Calculated properties

1. InGaS2 (P-3m1), sheet, 2 layers: PBE+D3(BJ) conduction-band effective mass 0.21 m_0
2. Ba₄HF₃Cl₄ (I-42m): GGA-PBE conduction-band effective mass 0.57 m_0
3. MoTe₄Br (P-1): r2SCAN+rVV10 conduction-band effective mass 0.43 m_0
4. Mg₂HfTiO₆ (P4/mmm): GGA-PBEsol conduction-band effective mass 0.27 m_0